H-passivated Si0.5Ge0.5(100)-2×1 surface with one H atom per dimer atom, band of the bend of GeH bonded to Ge and two Si (2 modes per cell) at the reacting site after the step Si-H* + MoO2Cl2 → Si-MoO2Cl* + HCl, cell area 1.2 nm² by r2SCAN+rVV10 (remark: one random arrangement of the alloy; the product may have lower forms) => lowest harmonic normal-mode frequency within the band 559 cm-1, upper end of the band's harmonic frequency range 587 cm-1
low-cristobalite SiO2(101) (single-silanol coverage: 4.9 nm⁻²), band of the Si-O stretch of OH bonded to Si (mixed with the bend of OH bonded to Si; motion of the slab's own bonds; 4 modes per cell) at the reacting site before the step O-H* + Hf(NEtMe)4 → O-Hf(NEtMe)3* + HNEtMe, cell area 1.6 nm² by r2SCAN+rVV10 (remark: such values missed their lab check in r2SCAN+rVV10) => lowest harmonic normal-mode frequency within the band 891 cm-1, upper end of the band's harmonic frequency range 952 cm-1
GaN(0001) with 0.75 ML OH and 0.25 ML H2O on the top-layer Ga atoms, band of the scissor of OH2 bonded to Ga (the lower in wavenumber of 2 such; 2 modes per cell), cell area 1.0 nm² by r2SCAN+rVV10 (remark: the slab has an unscreened polarization field) => lowest harmonic normal-mode frequency within the band 1522 cm-1, upper end of the band's harmonic frequency range 1541 cm-1
otherwise hydrogen-covered silicon (110) face, band of the bend of SiH bonded to three Si (4 modes per cell) at the reacting site after the step Cl* + H* → HCl(g) (at two bonded surface atoms (Si-Cl and Si-H)), cell area 1.3 nm² by r2SCAN+rVV10 (remark: the product may have lower forms) => lowest harmonic normal-mode frequency within the band 617 cm-1, upper end of the band's harmonic frequency range 636 cm-1